DFT results

r2SCAN predicts that O2Si [P41212] (tetragonal α-cristobalite, [001] tension, other five stress components relaxed) (remark: past the first instability in r2SCAN) has a smallest silicon–oxygen separation at maximum stress between atoms that were neighbours at zero strain of 1.73 angstrom and a length of the longest original Si–O bond at the stress maximum of 1.76 angstrom.